Simulation summary

Task: estimate the r2SCAN+rVV10 result for YCsTe2 (R-3m).
Answer: m* of holes parallel to the (001) plane 0.39 m₀ and hole mass parallel to the c-axis 2.8 m₀

Q: What does r2SCAN+U+rVV10 give for K2MnSnI6 (R-3)?
A: The m* of holes parallel to the (001) plane is 2.3 m₀ and the hole mass parallel to the c-axis is 1.8 m₀.